Computed values

| Crystal | Space group | System | Method | Remark | Formation energy [eV] |
|---|---|---|---|---|---|
| Al₂Zn₁₃ | R3̄m, rhombohedral | neutral Al interstitial, Al-rich environment, 30 atoms per supercell | r2SCAN+D4 | - | 0.53 |
| AlYSi | P31m, trigonal | neutral Si on the Al site, 54-site supercell, all Δμ = 0 relative to the elemental phases | r2SCAN+rVV10 | - | 0.63 |
| ordered Ta₀.₈₇₅Nb₀.₁₂₅C | P2/m, monoclinic | neutral Ta vacancy defect (site 3 of 5), 32-site supercell, all Δμ = 0 relative to the elemental phases | r²SCAN | - | 4.23 |
| CaZnGa3 | I-4m2 | neutral Ga vacancy (5-fold site), 25-atom cell, from the pure elements | r²SCAN | - | 1.31 |
| TlK₂Cl₃ | Immm, orthorhombic | neutral K on the Tl site, 30-site supercell, all Δμ = 0 relative to the elemental phases | MACE-MPA-0 (machine-learned potential) | - | -1.84 |
| ZnY₆GeN₈ | P4̄2m, tetragonal | neutral Y interstitial, 32-site supercell, all Δμ = 0 relative to the elemental phases | PET-OMat-S (machine-learned potential) | - | -0.98 |
| AlGa₄InSb₆ | Cm, monoclinic | neutral Sb vacancy defect (site 2 of 4), 36-site supercell, all Δμ = 0 relative to the elemental phases | MS-PBEl | doubtful: it includes the strain energy of another functional's geometry | 2.99 |
| ruthenium triiodide | P6₃/mcm, hexagonal | neutral O interstitial defect, I-rich environment, 24 atoms per supercell | HSE06+D3(BJ) | doubtful: it includes the strain energy of another functional's geometry | -0.99 |
| Sn₄CuAu₂ | C2/m, monoclinic | neutral Cu on the Sn site (5-fold site), 28-site supercell, all Δμ = 0 relative to the elemental phases | PET-OMat-S (machine-learned potential) | - | 0.93 |
| PdPt₂Y | P4/mmm, tetragonal | neutral Y vacancy defect, 32-site supercell, all Δμ = 0 relative to the elemental phases | r²SCAN | - | 5.80 |
| Fe₂YGeP | I4mm, tetragonal | neutral Y vacancy defect, 25-site supercell, all Δμ = 0 relative to the elemental phases | WC | doubtful: it includes the strain energy of another functional's geometry | 4.53 |
| CuMg₂TeO₆ | P1, triclinic | neutral O vacancy defect (site 1 of 6), 30-site supercell, all Δμ = 0 relative to the elemental phases | r²SCAN | - | 2.96 |